Calculated properties

rhombohedral La8Ir4Au (No. 166); DFT-r2SCAN; wavelength of the reflectance dip 520 nm; R at the reflectance dip 34 %
Lu5Tl3 (P63/mcm); DFT-r2SCAN; wavelength of the reflectance dip 620 nm; R at the reflectance dip 52 %
rhombohedral Y8Pt3Se4S (No. 166); DFT-r2SCAN; wavelength of the reflectance dip 580 nm; R at the reflectance dip 20 %
cubic Ba2MgPtO6 (No. 225); DFT-r2SCAN; wavelength of the reflectance dip 510 nm; R at the reflectance dip 4 %
tetragonal Rh5SnP (No. 123); DFT-r2SCAN; wavelength of the reflectance dip 630 nm; R at the reflectance dip 53 %
tetragonal La2RhIr4Ge3 (No. 115); DFT-r2SCAN; wavelength of the reflectance dip 430 nm; R at the reflectance dip 43 %
orthorhombic BaInGe2 (No. 62); DFT-r2SCAN; wavelength of the reflectance dip 410 nm; R at the reflectance dip 51 %
tetragonal ZrCuGeSb (No. 129); DFT-r2SCAN; wavelength of the reflectance dip 440 nm; R at the reflectance dip 44 %
orthorhombic BaInSi (No. 74); DFT-r2SCAN; wavelength of the reflectance dip 580 nm; R at the reflectance dip 39 %
cubic CaLaIn4 (No. 216); DFT-r2SCAN; wavelength of the reflectance dip 540 nm; R at the reflectance dip 55 %
LaHfPt2Al (I-4m2); DFT-r2SCAN; wavelength of the reflectance dip 410 nm; R at the reflectance dip 37 %
orthorhombic SrPt2Ge (No. 62); DFT-r2SCAN; wavelength of the reflectance dip 650 nm; R at the reflectance dip 46 %
VCrMn (P4mm); DFT-r2SCAN; wavelength of the reflectance dip 460 nm; R at the reflectance dip 48 %
Th2ScAl3 (P63/mmc); DFT-r2SCAN; wavelength of the reflectance dip 740 nm; R at the reflectance dip 65 %
hexagonal SrIr3Si2 (No. 191); DFT-r2SCAN; wavelength of the reflectance dip 580 nm; R at the reflectance dip 57 %
tetragonal Hf2TaBi (No. 123); DFT-r2SCAN; wavelength of the reflectance dip 500 nm; R at the reflectance dip 47 %
rhombohedral Cu4Zn3 (No. 148); DFT-r2SCAN; wavelength of the reflectance dip 450 nm; R at the reflectance dip 21 %
PtVSe5 (Cmcm); r2SCAN+rVV10; wavelength of the reflectance dip 600 nm; R at the reflectance dip 44 %
trigonal CeMg2Rh3 (No. 164); DFT-r2SCAN; wavelength of the reflectance dip 470 nm; R at the reflectance dip 52 %
pyrite-type osmium dioxide; DFT-r2SCAN; wavelength of the reflectance dip 430 nm; R at the reflectance dip 0.0 %
cubic MgFeRhPt (No. 216); DFT-r2SCAN; wavelength of the reflectance dip 510 nm; R at the reflectance dip 52 %
tetragonal MgZrCo2 (No. 123); DFT-r2SCAN; wavelength of the reflectance dip 420 nm; R at the reflectance dip 46 %
rhombohedral CsCd4As3 (No. 166); r2SCAN+rVV10; wavelength of the reflectance dip 560 nm; R at the reflectance dip 32 %
BaAlSi (Pnma); DFT-r2SCAN; wavelength of the reflectance dip 560 nm; R at the reflectance dip 38 %